{"compound": "NbN", "space_group": "P-6m2", "system": "Li solute, Δμi ≤ 0 and vacancy E_f ≥ 0 as the only bounds on the rich limits, no limits from other compounds", "method": "r²SCAN", "remark": "this method missed its lab check", "equilibrium Ea for Nb-vacancy-assisted diffusion from the ground-state site, Nb-rich [eV]": 5.19, "N-rich equilibrium activation enthalpy of diffusion via V_Nb, with its most stable site as the zero of energy [eV]": 2.53}
{"compound": "Nb4N3", "space_group": "I4/mmm", "system": "Ga solute, Δμi ≤ 0 and vacancy E_f ≥ 0 as the only bounds on the rich limits, no limits from other compounds", "method": "r²SCAN", "remark": "this method missed its lab check", "equilibrium Ea for Nb-vacancy-assisted diffusion from the ground-state site, Nb-rich [eV]": 4.93, "N-rich equilibrium activation enthalpy of diffusion via V_Nb, with its most stable site as the zero of energy [eV]": 3.30}